First-principles data

[HSE06] AlPSSe3 (space group P1), antimony substituting for sulfur, 1 in 8: theoretical maximum bandgap in the neighbourhood of the Fermi energy = 1.414 eV, theoretical HOMO-LUMO gap = 1.414 eV, net magnetic moment of the simulation cell (spin only) = 1 Bohr magnetons, largest atomic spin magnetic moment = 0.319 Bohr magnetons
[vdW-DF-cx] rocksalt ZnO, platinum substituting for zinc, 1 in 27 (remark: doubtful): theoretical maximum bandgap in the neighbourhood of the Fermi energy = 0.345 eV; vs measured: undoped ZnO (P63mc): band gap = 3.35 eV (300 K)
[N12] MoSCl3 (space group P-1), phosphorus substituting for sulfur, 1 in 8 (remark: doubtful): theoretical maximum bandgap in the neighbourhood of the Fermi energy = 0.288 eV
[HSE06] Rb2CdGe (space group Cmcm), bismuth substituting for germanium, 1 in 8: theoretical maximum bandgap in the neighbourhood of the Fermi energy = 0.388 eV, theoretical HOMO-LUMO gap = 0.000 eV
[rVV10] Sn2PtSe6 (space group P-31m), bromine substituting for selenium, 1 in 18: theoretical maximum bandgap in the neighbourhood of the Fermi energy = 0.220 eV, theoretical HOMO-LUMO gap = 0.000 eV
[HSE06] Cs5CuO2Te (space group P4/mmm), neutral vacancy on the oxygen sublattice, 36-atom cell: theoretical maximum bandgap in the neighbourhood of the Fermi energy = 1.112 eV, theoretical HOMO-LUMO gap = 0.843 eV
[GW (G0W0 from r2SCAN)] LaTaN2O (space group Pmc21), carbon substituting for nitrogen (4-fold site), 1 in 16 (remark: doubtful): theoretical maximum bandgap in the neighbourhood of the Fermi energy = 0.694 eV; vs measured: undoped LaTaN2O (phase not stated): optical gap = 2.0 eV (powder, diffuse reflectance onset)
[HSE06+D3] ordered SnPtS2.5Se1.5 (space group P3m1), neutral vacancy on the sulfur sublattice (site 1 of 5), 36-atom cell: theoretical maximum bandgap in the neighbourhood of the Fermi energy = 1.106 eV, theoretical HOMO-LUMO gap = 1.106 eV